| compound | system | functional | remark | result |
|---|---|---|---|---|
| Mo(110) with half a monolayer of O adsorbed at three-fold hollows in a (2×1) pattern | surface Mo atom (bonded to 2 O and 10 Mo, and to N of the adsorbate; 1.1 Å below the adsorbate-free surface's top heavy atom) beside intact adsorbed Sn(NMe2)4, 0.89 nm⁻² coverage | r²SCAN+rVV10 | - | minimum Mo–O bond length 2.06 Å; max. Mo-O bond distance 2.15 Å; minimum Mo–Mo bond length 2.51 Å; longest Mo–Mo bond 3.25 Å; Mo–N bond length to the adsorbate 2.47 Å |
| α-cristobalite SiO2(101) with 4.9 single silanols per nm² | Mo atom (in CHCl3MoO2; bonded to 2 O and 3 Cl, and to O of the surface) of the adsorbed product of the step O-MoCl4* + HCOOH → O-MoCl3(O2CH)* + HCl (earlier: MoCl5 binds at O-H and loses Cl as HCl), coverage 0.61 per nm² | r²SCAN+rVV10 | the product may have lower forms | minimum Mo–O bond length 2.09 Å; max. Mo-O bond distance 2.22 Å; minimum Mo–Cl bond length 2.26 Å; max. Mo-Cl bond distance 2.38 Å; Mo–O bond length to the surface 1.79 Å; height z (z = 0 at the top heavy atom of the adsorbate-free surface) 1.4 Å |
| hydroxylated (-111) surface of monoclinic HfO2 with 2.3 terminal and 2.3 bridging OH groups per nm² | Mo atom (in ClMoO2; bonded to 2 O and Cl, and to 2 O of the surface) of the adsorbed product of the step O-H* + MoO2Cl2 → O-MoO2Cl* + HCl, 0.76 nm⁻² coverage | r²SCAN+rVV10 | the product may have lower forms | minimum Mo–O bond length 1.75 Å; max. Mo-O bond distance 1.77 Å; molybdenum–chlorine bond length 2.27 Å; length of the shortest bond from molybdenum to surface oxygen 1.78 Å; longest Mo–O(surf) bond length 2.16 Å; height z (z = 0 at the top heavy atom of the adsorbate-free surface) 0.7 Å |
| hydroxylated (111) surface of bixbyite-type Y2O3 with a bridging OH coverage of 3.1 nm⁻² | Mo atom (in ClMoO2; bonded to 2 O and Cl, and to O of the surface) of the adsorbed product of the step O-H* + MoO2Cl2 → O-MoO2Cl* + HCl, 0.52 nm⁻² coverage | r²SCAN+rVV10 | the product may have lower forms | minimum Mo–O bond length 1.72 Å; max. Mo-O bond distance 1.73 Å; molybdenum–chlorine bond length 2.27 Å; Mo–O bond length to the surface 1.74 Å; height z (z = 0 at the top heavy atom of the adsorbate-free surface) 1.6 Å |
| clean Pd(111) surface | Mo atom (in ClMoO2; bonded to 2 O and Cl, and to 2 Pd of the surface) of the adsorbed product of the step MoO2Cl2 → MoO2Cl* + Cl*, 0.95 nm⁻² coverage | r²SCAN+rVV10 | the product may have lower forms | minimum Mo–O bond length 1.69 Å; max. Mo-O bond distance 1.73 Å; molybdenum–chlorine bond length 2.32 Å; length of the shortest bond from molybdenum to surface palladium 2.46 Å; longest Mo–Pd(surf) bond length 2.78 Å; height z (z = 0 at the top heavy atom of the adsorbate-free surface) 2.2 Å |
| Si(100)-(2×1), with one OH and one H on each dimer, and every OH on the same side of the row | Mo atom (in MoO2; bonded to 2 O, and to 2 O of the surface) of the adsorbed product of the step O-H* + O-MoO2Cl* → (O)2MoO2* + HCl (earlier: MoO2Cl2 binds at O-H and loses Cl as HCl), coverage 0.85 per nm² | r²SCAN+rVV10 | the product may have lower forms | minimum Mo–O bond length 1.68 Å; max. Mo-O bond distance 1.70 Å; length of the shortest bond from molybdenum to surface oxygen 1.88 Å; longest Mo–O(surf) bond length 1.89 Å; height z (z = 0 at the top heavy atom of the adsorbate-free surface) 0.5 Å |
| bare GaN(10-10) | Mo atom (in Cl2MoO2; bonded to 2 O and 2 Cl, and to N of the surface) of reacted MoO2Cl2 (split into ClMoO2 (on Ga and N) and Cl (on Ga)), coverage 1.01 per nm² | r²SCAN+rVV10 | other products may be lower | minimum Mo–O bond length 1.67 Å; max. Mo-O bond distance 1.76 Å; minimum Mo–Cl bond length 2.26 Å; max. Mo-Cl bond distance 2.89 Å; Mo–N bond length to the surface 1.95 Å; height z (z = 0 at the top heavy atom of the adsorbate-free surface) 1.9 Å |
| clean Rh(111) surface | Mo atom (bonded to 2 O and 2 Cl, and to Rh of the surface) of intact adsorbed MoO2Cl2, 1.01 nm⁻² coverage | r²SCAN+rVV10 | at best metastable, as a reacted form is lower | minimum Mo–O bond length 1.76 Å; max. Mo-O bond distance 1.77 Å; minimum Mo–Cl bond length 2.31 Å; max. Mo-Cl bond distance 2.49 Å; Mo–Rh bond length to the surface 2.63 Å; height z (z = 0 at the top heavy atom of the adsorbate-free surface) 2.3 Å |
| clean, dimerized Si0.5Ge0.5(100) with p(2x2) dimer buckling | Mo atom (in ClMoO2; bonded to 2 O and Cl, and to Ge of the surface) of reacted MoO2Cl2 (split into ClMoO2 (on Ge and Si) and Cl (on Si)), 0.82 nm⁻² coverage | r²SCAN+rVV10 | one random arrangement of the alloy; other products may be lower | minimum Mo–O bond length 1.67 Å; max. Mo-O bond distance 1.90 Å; molybdenum–chlorine bond length 2.24 Å; Mo–Ge bond length to the surface 2.45 Å; height z (z = 0 at the top heavy atom of the adsorbate-free surface) 1.5 Å |
| bare Ge(100) slab with p(2×2) dimer buckling | Mo atom (bonded to 2 O and 2 Cl, and to Ge of the surface) of intact adsorbed MoO2Cl2, 0.78 nm⁻² coverage | r²SCAN+rVV10 | - | minimum Mo–O bond length 1.67 Å; max. Mo-O bond distance 1.78 Å; minimum Mo–Cl bond length 2.29 Å; max. Mo-Cl bond distance 2.53 Å; Mo–Ge bond length to the surface 2.75 Å; height z (z = 0 at the top heavy atom of the adsorbate-free surface) 1.9 Å |